{"formula": "atomic H adsorbed on bare TiN(111), ending in Ti", "case": "adsorbate density 1.08 nm^-2", "xc": "vdW-DF2", "d_min(H_ads-Ti_surf) [Å]": 2.01}
{"formula": "clean anatase TiO2(001) with adsorbed SiH4", "case": "undissociated, 0.78 molecules/nm²", "xc": "r2SCAN+rVV10", "remark": "the real surface's reconstruction is left out; at best metastable, as a reacted form is lower in r2SCAN+rVV10", "d_min(H_ads-Ti_surf) [Å]": 1.89, "d_min(Si_ads-O_surf) [Å]": 1.64, "largest change in Si–H bond distance upon adsorption [Å]": 0.212}
{"formula": "atomic H adsorbed on bare C54-TiSi2(001)", "case": "adsorbate density 0.64 nm^-2", "xc": "rev-vdW-DF2", "remark": "the thin slab distorts; the surface is metastable, as it has a lower form", "d_min(H_ads-Ti_surf) [Å]": 1.99}